DFT results

Crystal, Symmetry, Method, Result, observed
InAlN2, Pmc21, r2SCAN, ρ 5.52 g/cc; energy relative to competing phases 39 meV per atom; cohesive energy per atom 4.72 eV atom⁻¹, -
trigonal Rb2Cd2Si2O7, P-31m, r2SCAN, ρ 5.34 g/cc; energy relative to competing phases 21 meV per atom; cohesive energy per atom 4.78 eV atom⁻¹, -
orthorhombic Ti2O3F2, Cmmm, r2SCAN, cell volume per atom 12.7 Å^3/atom, -
rhombohedral NaHfSe2, R-3m, r2SCAN+rVV10, magnetization M 0.00 Bohr magnetons per atom, -
rhombohedral RhTe6Br3, R-3c, r2SCAN+D4, magnetization M 0.00 Bohr magnetons per atom, -
rhombohedral Ba5SrC12O12N12, R32, HSE06, computed bandgap 5.95 eV, -
monoclinic Y2W3O12, C2/c, r2SCAN+rVV10, ρ 6.80 g/cc; energy relative to competing phases -12 meV per atom; cohesive energy per atom 6.90 eV atom⁻¹, Y2W3O12 (Pbcn): density 4.4 g/cm³
cubic TaV2Os, F-43m, r2SCAN, magnetization M 0.00 Bohr magnetons per atom, -
hexagonal NeHfCl3, P63/mmc, r2SCAN, magnetization M 0.00 Bohr magnetons per atom, -
hexagonal ScWC2, P63/mmc, PBEsol, smallest principal plasma frequency 3.25 eV; intraband plasma frequency maximised over crystal directions 4.67 eV; square root of the Fermi-surface average of v_F² 3.23 10⁵ m/s; ρλ 9.5 10⁻¹⁶ Ω m²; ρλ figure of merit along the optimum axis 7.6 10⁻¹⁶ Ω m²; worst-axis ρλ product 18.4 10⁻¹⁶ Ω m², -
orthorhombic CsHBr2, Cmce, r2SCAN+rVV10, ρ 3.37 g/cc; energy relative to competing phases 28 meV per atom; cohesive energy per atom 2.68 eV atom⁻¹, -
monoclinic MgNb2O4, C2/m, r2SCAN, cell volume per atom 11.3 Å^3/atom, -